DFT results

[Meep, on r2SCAN] rhombohedral Co3PtSi4 (R3, no. 146): dense-line contrast of the mask = 95.4 %, mask-induced best-focus difference between two pitches = 5.2 nm
[Meep, on r2SCAN] orthorhombic TaNiB2 (Pnma, no. 62): dense-line contrast of the mask = 96.6 %, mask-induced best-focus difference between two pitches = 5.8 nm
[Meep, on r2SCAN] tetragonal Co5GaB2 (I4/mcm, no. 140): dense-line contrast of the mask = 97.9 %, mask-induced best-focus difference between two pitches = 5.6 nm
[Meep, on r2SCAN] tetragonal Bi4Ta6Nb12O13 (P4/mmm, no. 123): dense-line contrast of the mask = 94.4 %, mask-induced best-focus difference between two pitches = 7.9 nm
[Meep, on r2SCAN] orthorhombic Hf2TiPt3Zn3 (Pnma, no. 62): dense-line contrast of the mask = 94.0 %, mask-induced best-focus difference between two pitches = 7.8 nm
[Meep, on r2SCAN+rVV10] tetragonal NiRhIn2 (P4/mmm, no. 123): dense-line contrast of the mask = 93.3 %, mask-induced best-focus difference between two pitches = 6.5 nm
[Meep, on r2SCAN] tetragonal Rh13Ag3In14 (P4/mmm, no. 123): dense-line contrast of the mask = 98.3 %, mask-induced best-focus difference between two pitches = 6.0 nm
[Meep, on r2SCAN] rhombohedral MnNi4Ga2Al (R-3m, no. 166): dense-line contrast of the mask = 95.6 %, mask-induced best-focus difference between two pitches = 6.0 nm
[Meep, on r2SCAN] tetragonal Co4PtGa5 (P4/mmm, no. 123): dense-line contrast of the mask = 95.3 %, mask-induced best-focus difference between two pitches = 5.4 nm
[Meep, on r2SCAN+rVV10] HgGeSe (P21/m): dense-line contrast of the mask = 93.1 %, mask-induced best-focus difference between two pitches = 14.4 nm
[Meep, on r2SCAN] tetragonal Ta5Sn2Si (I4/mcm, no. 140): dense-line contrast of the mask = 97.4 %, mask-induced best-focus difference between two pitches = 5.8 nm
[Meep, on r2SCAN+rVV10] cubic Ir6Ga2B (Fm-3m, no. 225): dense-line contrast of the mask = 96.7 %, mask-induced best-focus difference between two pitches = 5.3 nm
[Meep, on r2SCAN] tetragonal BaRe2Os2B4 (P-4, no. 81): dense-line contrast of the mask = 96.2 %, mask-induced best-focus difference between two pitches = 6.1 nm
[Meep, on r2SCAN] PrIr2Si2 (I4/mmm): dense-line contrast of the mask = 96.7 %, mask-induced best-focus difference between two pitches = 5.5 nm
[Meep, on r2SCAN] cubic TaWRe2 (Fm-3m, no. 225): dense-line contrast of the mask = 90.7 %, mask-induced best-focus difference between two pitches = 8.8 nm
[Meep, on r2SCAN] Y3Ge5 (Fdd2): dense-line contrast of the mask = 92.4 %, mask-induced best-focus difference between two pitches = 11.0 nm